Simulation summary

With r²SCAN, we obtain for the antipolar Pbca phase of HfO₂ (in-plane lattice fixed to the polar phase's (001) plane at 0% biaxial strain, most stable orientation of this phase) (remark: not checked against measurements) a shortest axis of the pseudocubic unit cell of 5.010 Å, a b_pc (a_pc ≤ b_pc ≤ c_pc) of 5.030 Å and a length of the longest pseudocubic cell edge of 5.247 Å. With GGA-PBEsol, we obtain for P42/nmc ZrO₂ containing 6.25 cation% La, compensating O vacancies on 1.56% and further uncompensated O vacancies on 3.12% of the O sites (no applied stress, one SQS realization with cell contents Zr₃₀La₂O₆₁) (remark: not checked against measurements) a shortest axis of the pseudocubic unit cell of 5.098 Å, a b_pc (a_pc ≤ b_pc ≤ c_pc) of 5.104 Å and a length of the longest pseudocubic cell edge of 5.188 Å. With GGA-PBEsol, we obtain for Ti-doped m-Hf₀.₅Zr₀.₅O₂ (P21/c), 6.25 cat% Ti (film constrained in plane to the (111) net of the polar phase, biaxially strained by -1%, own lowest-energy orientation, alloy modeled by one Hf₁₅Zr₁₅Ti₂O₆₄ SQS) (remark: not checked against measurements; the monoclinic phase is strongly distorted) a shortest axis of the pseudocubic unit cell of 5.039 Å, a b_pc (a_pc ≤ b_pc ≤ c_pc) of 5.146 Å and a length of the longest pseudocubic cell edge of 5.360 Å. With r²SCAN, we obtain for tetragonal P42/nmc HfO₂ with La and Ta substituting 6.25% and 6.25% of the cations, respectively (no applied stress, one SQS realization with cell contents Hf₂₈La₂Ta₂O₆₄) (remark: not checked against measurements; the tetragonal cell is distorted, and is tetragonal only on average) a shortest axis of the pseudocubic unit cell of 5.113 Å, a b_pc (a_pc ≤ b_pc ≤ c_pc) of 5.120 Å and a length of the longest pseudocubic cell edge of 5.218 Å. Calculations on monoclinic (P21/c) HfO2 with Y on 6.25% of the cation sites and Nb on 6.25% of the cation sites (clamped to the polar phase's (001) plane at 0% biaxial strain, in its own lowest orientation, one quasi-random Hf28Y2Nb2O64 cell) with r²SCAN+rVV10 (remark: not checked against measurements) yield a shortest axis of the pseudocubic unit cell of 5.030 Å, a b_pc (a_pc ≤ b_pc ≤ c_pc) of 5.240 Å and a length of the longest pseudocubic cell edge of 5.249 Å. Calculations on Hf₀.₅Zr₀.₅O₂ in the tetragonal P42/nmc structure with Lu replacing 6.25% of the cations, charge-balanced by vacancies on 1.56% of the O sites (film constrained in plane to the (001) net of the polar phase, biaxially strained by +2%, own lowest-energy orientation, alloy modeled by one Hf₁₅Zr₁₅Lu₂O₆₃ SQS) with r²SCAN+rVV10 (remark: not checked against measurements; the tetragonal cell is distorted, and is tetragonal only on average) yield a shortest axis of the pseudocubic unit cell of 5.147 Å, a b_pc (a_pc ≤ b_pc ≤ c_pc) of 5.152 Å and a length of the longest pseudocubic cell edge of 5.360 Å. Calculations on Co-doped antipolar orthorhombic Pbca Hf₀.₅Zr₀.₅O₂ with 6.25% Co on the cation sites and 3.12% charge-compensating O vacancies on the O sites (no applied stress, one SQS realization with cell contents Hf₁₅Zr₁₅Co₂O₆₂) with r²SCAN+rVV10 (remark: not checked against measurements) yield a shortest axis of the pseudocubic unit cell of 5.002 Å, a b_pc (a_pc ≤ b_pc ≤ c_pc) of 5.083 Å and a length of the longest pseudocubic cell edge of 5.227 Å. With r²SCAN, we obtain for monoclinic (P21/c) HfO2 with Al on 6.25% of the cation sites and Nb on 6.25% of the cation sites (clamped to the polar phase's (001) plane at 0% biaxial strain, in its own lowest orientation, one quasi-random Hf28Al2Nb2O64 cell) (remark: not checked against measurements) a shortest axis of the pseudocubic unit cell of 4.991 Å, a b_pc (a_pc ≤ b_pc ≤ c_pc) of 5.247 Å and a length of the longest pseudocubic cell edge of 5.257 Å. Calculations on the nonpolar orthorhombic Pbcn polymorph of HfO₂ at cation fractions of 6.25% Y and 6.25% Ta (no applied stress, one SQS realization with cell contents Hf₂₈Y₂Ta₂O₆₄) with GGA-PBEsol (remark: not checked against measurements) yield a shortest axis of the pseudocubic unit cell of 4.919 Å, a b_pc (a_pc ≤ b_pc ≤ c_pc) of 5.206 Å and a length of the longest pseudocubic cell edge of 5.720 Å. With r²SCAN, we obtain for antipolar orthorhombic (Pbca) ZrO2 with Sr on 3.12% of the cation sites and compensating vacancies on 1.56% of the O sites (clamped to the polar phase's (111) plane at +3% biaxial strain, in its own lowest orientation, one quasi-random Zr31SrO63 cell) (remark: not checked against measurements) a shortest axis of the pseudocubic unit cell of 5.141 Å, a b_pc (a_pc ≤ b_pc ≤ c_pc) of 5.178 Å and a length of the longest pseudocubic cell edge of 5.349 Å. With r²SCAN, we obtain for (Sc, F)-codoped Pbcn Hf₀.₅Zr₀.₅O₂ with 6.25% of the cations replaced by Sc and 3.12% of the anions by F (no applied stress, one SQS realization with cell contents Hf₁₅Zr₁₅Sc₂O₆₂F₂) (remark: not checked against measurements) a shortest axis of the pseudocubic unit cell of 4.942 Å, a b_pc (a_pc ≤ b_pc ≤ c_pc) of 5.233 Å and a length of the longest pseudocubic cell edge of 5.733 Å. With HSE, we obtain for indium and niobium co-doped Hf₀.₅Zr₀.₅O₂, monoclinic P21/c polymorph, 12.5% and 12.5% of cation sites respectively (no applied stress, one SQS realization with cell contents Hf₁₂Zr₁₂In₄Nb₄O₆₄) (remark: not checked against measurements) a shortest axis of the pseudocubic unit cell of 5.128 Å, a b_pc (a_pc ≤ b_pc ≤ c_pc) of 5.164 Å and a length of the longest pseudocubic cell edge of 5.323 Å.